Computed values

According to PBEsol+DMFT at 600 K with a fixed double counting, paramagnetic, TiCr₂Ga in Fm-3m, No. 225 (double counting: fixed, bands: pbesol, kelvin: 600) has a DMFT-calculated electronic gap of the paramagnet of 0.0 eV, a largest PM-state long-lived site magnetic moment along one axis calculated with DMFT of 1.99 μ_B and a largest unscreened (instantaneous) local moment along one axis within DMFT of 2.75 μ_B.